Hf5ZrN6O3 (Cm); DFT (PBEsol); mixing enthalpy with respect to Cm Hf₂N₂O and Cm Zr₂N₂O: 2.62 meV/atom
Hf1 N2 O1 Zr1 (Cm, no. 8); DFT (PBE) (remark: doubtful: it includes the strain energy of another functional's geometry); mixing enthalpy with respect to Cm Hf₂N₂O and Cm Zr₂N₂O: -1.16 meV/atom